HfN in Fm-3m, Ti migration by the interstitial mechanism
functional: optB86b-vdW on r²SCAN geometries
remark: not checked against measurements
3D migration barrier: 0.72 eV
transition-state solution energy of Ti, highest saddle, vs. elemental bulk Ti: 9.69 eV

reaction Al(N(CH3)2)Cl2* → Al(N(CH3)2)Cl* + Cl* on Al-terminated θ-CuAl2(001)
functional: RPBE//rev-vdW-DF2
E_TS − E_IS, with the adsorbed reactant as initial state: 0.23 eV
energy of the activated complex relative to the reactant in the gas phase: -0.95 eV